Calculated properties

| Crystal | Symmetry | Case | Theory | Result |
|---|---|---|---|---|
| ZnGa2GeN4 | Pmm2 | on the lattice of ZnGa2SnN4 | r2SCAN meta-GGA | ⟨dNN⟩ 1.921 angstrom; Ge-site bond length averaged over the 4 nearest neighbours 1.932 angstrom |
| orthorhombic InAgAuPd | #47 | in the PdAuCuIn lattice | r2SCAN meta-GGA | ⟨dNN⟩ 2.766 angstrom; Ag-site bond length averaged over the 12 nearest neighbours 2.832 angstrom |
| tetragonal PtScMg | #107 | in the MgScNi lattice | r2SCAN meta-GGA | ⟨dNN⟩ 2.718 angstrom; Pt-site bond length averaged over the 8 nearest neighbours 2.719 angstrom |
| tetragonal Al₅Rh₄Ta | #123 | in the TaNi₄Al₅ lattice | r2SCAN meta-GGA | ⟨dNN⟩ 2.522 angstrom; Rh-site bond length averaged over the 8 nearest neighbours 2.499 angstrom |
| orthorhombic In₄Cu₃ | #65 | in the Rh₃In₄ lattice | r2SCAN meta-GGA | ⟨dNN⟩ 2.745 angstrom; Cu-site bond length averaged over the 12 nearest neighbours 2.896 angstrom |
| SnTiSiGeO7 | P1 | on the lattice of SnHfSiGeO7 | HSE06 hybrid DFT | ⟨dNN⟩ 1.764 angstrom; Ti-site bond length averaged over the 6 nearest neighbours 2.038 angstrom |
| α-WP₂ | - | +1.8% shear deformation between [100] and [010] | r2SCAN meta-GGA | ⟨dNN⟩ 2.380 angstrom; minimum distance from P to its nearest neighbors 2.190 angstrom; longest P bond length in the first coordination shell 2.765 angstrom |
| InNbO4 | P2/c | +1.5% shear strain between [100] and [010] | HSE06 hybrid DFT | ⟨dNN⟩ 1.944 angstrom; minimum distance from O to its nearest neighbors 1.868 angstrom; longest O bond length in the first coordination shell 2.167 angstrom |
| trigonal W₂InLuO₈ | #164 | in the ScInW₂O₈ lattice | HSE06 hybrid DFT | ⟨dNN⟩ 1.899 angstrom; Lu-site bond length averaged over the 6 nearest neighbours 2.190 angstrom |
| rhombohedral Cd₇Se₃Te₄ | #160 | in the Hg₇Se₃Te₄ lattice | r2SCAN meta-GGA | ⟨dNN⟩ 2.741 angstrom; Cd-site bond length averaged over the 4 nearest neighbours 2.778 angstrom |
| cubic ZnPdRhCd | #216 | in the MgRhPdZn lattice | r2SCAN meta-GGA | ⟨dNN⟩ 2.642 angstrom; Cd-site bond length averaged over the 8 nearest neighbours 2.642 angstrom |
| Sb2Se3 | P-1 | on the lattice of Sb2S3 | rVV10 | ⟨dNN⟩ 2.643 angstrom; Se-site bond length averaged over the 2 nearest neighbours 2.661 angstrom |
| tetragonal Ga₂CO | #122 | in the Al₂CO lattice | HSE06 hybrid DFT | ⟨dNN⟩ 1.916 angstrom; Ga-site bond length averaged over the 4 nearest neighbours 1.935 angstrom |
| rhombohedral Al₂SeS | #160 | in the Ga₂SeS lattice | r²SCAN+D3(BJ) | ⟨dNN⟩ 2.376 angstrom; Al-site bond length averaged over the 4 nearest neighbours 2.423 angstrom |
| monoclinic ZnCu₂GeS₃Te | #8 | +4.5% shear deformation between [001] and [010] | HSE06 hybrid DFT | ⟨dNN⟩ 2.326 angstrom; minimum distance from Cu to its nearest neighbors 2.314 angstrom; longest Cu bond length in the first coordination shell 2.591 angstrom |
| rhombohedral TiCdN₂ | #166 | in the CdHfN₂ lattice | r2SCAN meta-GGA | ⟨dNN⟩ 2.260 angstrom; Ti-site bond length averaged over the 6 nearest neighbours 2.177 angstrom |
| tetragonal LaMgGe₂ | #123 | in the MgLaSn₂ lattice | r2SCAN meta-GGA | ⟨dNN⟩ 3.332 angstrom; Ge-site bond length averaged over the 12 nearest neighbours 3.372 angstrom |
| tetragonal K₂GeCl₆ | #87 | +1.5% shear deformation between [100] and [001] | r2SCAN meta-GGA | ⟨dNN⟩ 2.532 angstrom; minimum distance from Cl to its nearest neighbors 2.305 angstrom; longest Cl bond length in the first coordination shell 2.310 angstrom |
| cubic CdSe | #225 | (001) in-plane biaxial strain of +2%, no out-of-plane cell relaxation | r2SCAN meta-GGA | ⟨dNN⟩ 2.843 angstrom; minimum distance from Se to its nearest neighbors 2.843 angstrom; longest Se bond length in the first coordination shell 2.900 angstrom |
| Pb3ZnSnTe5 | R3m | on the lattice of Pb3CdSnTe5 | DFT (PBEsol) | ⟨dNN⟩ 3.125 angstrom; Zn-site bond length averaged over the 6 nearest neighbours 2.969 angstrom |
| monoclinic SrAsPN₄ | #9 | in the CaAsPN₄ lattice | r2SCAN meta-GGA | ⟨dNN⟩ 1.789 angstrom; Sr-site bond length averaged over the 7 nearest neighbours 2.661 angstrom |
| orthorhombic GaAl₄N₅ | #71 | (001) in-plane biaxial strain of -3.6%, no out-of-plane cell relaxation | r2SCAN meta-GGA | ⟨dNN⟩ 1.965 angstrom; minimum distance from Ga to its nearest neighbors 1.965 angstrom; longest Ga bond length in the first coordination shell 2.048 angstrom |
| hexagonal GaAgHf | #187 | in the HfAgSi lattice | r2SCAN meta-GGA | ⟨dNN⟩ 2.651 angstrom; Ga-site bond length averaged over the 3 nearest neighbours 2.500 angstrom |
| Cs3TaO2S2 | Imm2 | on the lattice of Cs3VO2S2 | DFT (PBEsol) | ⟨dNN⟩ 2.411 angstrom; Ta-site bond length averaged over the 2 nearest neighbours 1.811 angstrom |
| WAu5 | Cmmm | on the lattice of WIr5 | r2SCAN meta-GGA | ⟨dNN⟩ 2.710 angstrom; Au-site bond length averaged over the 12 nearest neighbours 2.735 angstrom |
| monoclinic VHf₂CN₂ | #8 | in the Nb₂VCN₂ lattice | DFT (PBEsol) | ⟨dNN⟩ 2.093 angstrom; Hf-site bond length averaged over the 6 nearest neighbours 2.206 angstrom |
| cubic GaPtRhMn | #216 | in the MnRhPtAl lattice | r2SCAN meta-GGA | ⟨dNN⟩ 2.635 angstrom; Ga-site bond length averaged over the 8 nearest neighbours 2.635 angstrom |
| HfW2O8 | P-3m1 | +1.6% biaxial strain in the (0001) plane, other dimensions held | HSE06+D3 | ⟨dNN⟩ 1.794 angstrom; minimum distance from W to its nearest neighbors 1.716 angstrom; longest W bond length in the first coordination shell 1.801 angstrom |
| triclinic Rb₃CsH₄Se₄ | #1 | -3% strain along the [100] axis, no transverse cell relaxation | r2SCAN meta-GGA | ⟨dNN⟩ 2.020 angstrom; minimum distance from Rb to its nearest neighbors 3.075 angstrom; longest Rb bond length in the first coordination shell 3.847 angstrom |
| trigonal Sb₃AlAs₄ | #156 | in the In₃AlAs₄ lattice | DFT (PBEsol) | ⟨dNN⟩ 2.628 angstrom; Sb-site bond length averaged over the 4 nearest neighbours 2.709 angstrom |
| BaSrCuAs2 | Cmc21 | +4.5% shear strain between [001] and [010] | DFT (PBEsol) | ⟨dNN⟩ 2.733 angstrom; minimum distance from Ba to its nearest neighbors 3.092 angstrom; longest Ba bond length in the first coordination shell 3.941 angstrom |
| 1T-TiSe₂ | #164 | +3% shear deformation between [11̄00] and [0001] | r²SCAN+D3(BJ) | ⟨dNN⟩ 2.543 angstrom; minimum distance from Ti to its nearest neighbors 2.543 angstrom; longest Ti bond length in the first coordination shell 2.548 angstrom |